compound & space group & functional & remark & net magnetization [μB per atom] \\
\hline
Li$_{6}$N$_{2}$OSr & R-3m & r2SCAN meta-GGA & - & 0.0 \\
CrO$_{5}$Sr$_{3}$ & I4cm & r²SCAN+U & the magnetic order is undecided & 0.0 \\
FeNiTe$_{2}$ & P-3m1 & r2SCAN meta-GGA & - & 0.5 \\
B$_{2}$IrTa$_{2}$ & P4/mbm & DFT (PBE) & - & 0.0 \\
Ra2BaPoO6 & Fm-3m & r2SCAN meta-GGA & - & 0.0 \\
BaCo$_{2}$O$_{4}$ & C2/m & r²SCAN+U & - & 0.0 \\
CrLiO$_{2}$ & C2/m & r²SCAN+U & - & 0.0 \\
BaCaTiGeO6 & R3m & r2SCAN meta-GGA & - & 0.0 \\
As$_{3}$Ni$_{4}$Sn & Imm2 & r2SCAN meta-GGA & - & 0.0 \\
Ta2WC2 & I4/mmm & r2SCAN meta-GGA & - & 0.0 \\
C$_{4}$CdCu$_{2}$N$_{4}$Sr & Pm & r2SCAN meta-GGA & - & 0.0 \\
GaHgInSe$_{4}$ & I-4 & HSE06+D3 & - & 0.0 \\
AuBr$_{4}$CoSe$_{2}$ & Fdd2 & r²SCAN+rVV10 & - & 0.0 \\
FLi & Pm-3n & r2SCAN meta-GGA & - & 0.0 \\
Sb2O5 & C2/c & DFT (PBE) & - & 0.0 \\
ordered Ge$_{0.25}$Si$_{0.75}$O$_{2}$ & P-4 & DFT (PBE) & - & 0.0 \\
I$_{2}$NbNi$_{5}$ & I4/mmm & r²SCAN+rVV10 & - & 0.0 \\
Be$_{2}$Ge$_{2}$Th & I4/mmm & r2SCAN meta-GGA & - & 0.0 \\
Br$_{5}$Cu$_{3}$Mg & Cm & r²SCAN+rVV10 & - & 0.0 \\
S$_{4}$TaTi & P2/m & r²SCAN+rVV10 & - & 0.0 \\
CsNiCl3-type Br$_{3}$CdCs & - & HSE06 hybrid DFT & - & 0.0 \\
CrFLi$_{2}$O$_{2}$ & P-3m1 & r²SCAN+U & - & 0.0 \\
CuSe$_{3}$TlZr & Cmcm & DFT (PBE) & - & 0.0 \\
AuKTe & P6$_{3}$/mmc & DFT (PBE) & - & 0.0 \\